With HISS, we obtain for an O vacancy close to the interface of polar 4H-SiC surfaces with nitrided SiO₂ (3.0 Å into the amorphous SiO2 from interface 1, the Si face, (0001), of 4H-SiC against nitrided SiO2, at a site bonded to 2 Si) (remark: one site in one model; a metastable level in HSE06; the same calculation in HSE06 missed its lab check) a transition level above valence band of 4H-SiC (+1/0) of 0.85 eV.